Computed values

* SnPd5 [C2]: PET-OMAD-S (machine-learned potential) bulk modulus B 194 GPa
* ZnFeRuY2 [Imm2]: PET-OMat-S (machine-learned potential) bulk modulus B 98 GPa
* PtIrW2 [P4/mmm]: r2SCAN bulk modulus B 342 GPa
* RuMn5 [Cmmm]: SevenNet-0 (machine-learned potential) (remark: doubtful: it relaxed to a cell whose proportions differ from the given one's by over 8%) bulk modulus B 291 GPa
* Mg4CdZnO6 [P-3m1]: PBEsol bulk modulus B 160 GPa
* Co4NiTa [F-43m]: PET-OMat-S (machine-learned potential) bulk modulus B 184 GPa
* VTa2MoC2 [Pm]: PBEsol bulk modulus B 262 GPa
* AgCu7P4 [P-43m]: PBEsol bulk modulus B 134 GPa
* ZrSc3O [Pm-3m]: r2SCAN bulk modulus B 92 GPa
* Zn8Se3Te5 [P3m1]: Stillinger-Weber (force field) bulk modulus B 72 GPa
* CSi7 [Amm2]: PBEsol bulk modulus B 102 GPa
* ordered Mg0.125Cd0.5Hg0.375Te [P3m1]: PBEsol bulk modulus B 40 GPa
* AlZnAu2In [P3m1]: PBEsol bulk modulus B 97 GPa
* CsRbIn2O4 [I-4]: MACE-MPA-0 (machine-learned potential) bulk modulus B 40 GPa
* ordered CdPbAs0.5PSb0.5 [C2]: PET-OMat-S (machine-learned potential) bulk modulus B 41 GPa
* Zn2Cu4Ca [I4/mmm]: PBEsol bulk modulus B 99 GPa
* Ga7Zr [Fm-3m]: PET-MAD-S 1.6 (machine-learned potential) bulk modulus B 82 GPa
* ordered PbSnS1.5Se0.5 [R-3m]: PET-OMAD-S (machine-learned potential) bulk modulus B 53 GPa
* Cu2LiAu [P4/mmm]: PET-OMAD-S (machine-learned potential) bulk modulus B 111 GPa
* CuLaSb [P63/mmc]: PBEsol bulk modulus B 82 GPa
* BiRuZrLi [F-43m]: PBEsol bulk modulus B 132 GPa
* YZrCu2Ga2 [P-6m2]: PET-MAD-S 1.6 (machine-learned potential) bulk modulus B 94 GPa
* HfScB4 [Immm]: SevenNet-l3i5 (machine-learned potential) bulk modulus B 218 GPa
* MgYNi2Bi2 [P-3m1]: PBEsol bulk modulus B 86 GPa